Calculated properties

α-Al2O3, gallium on the aluminum site next to zinc on the aluminum site, q = 0, S = 1/2, approximately C1 symmetry by PBEsol on HSE06 geometries (remark: HSE06, which gave the structure, may spread the hole too far) => total spin population on the Al atoms -0.01 electrons, total spin population on the Ga atoms 0.00 electrons, total spin population on the O atoms 0.91 electrons, total spin population on the Zn atoms 0.10 electrons
wurtzite AlN in P63mc, calcium on the aluminum site next to calcium on the aluminum site, q = +1, S = 3/2, approximately C1 symmetry by DD-PBE0 on HSE06 geometries (remark: the ground state is unsure) => total spin population on the Al atoms -0.01 electrons, total spin population on the Ca atoms 0.15 electrons, total spin population on the N atoms 2.86 electrons